Computed values

Crystal & Symmetry & Method & Calculated energy gap [eV] & experiment \\
\hline
CrO3 & Pnma & r2SCAN+rVV10 & 1.8 & CrO3 (phase not stated): optical gap 2.0 eV (crystalline phase) \\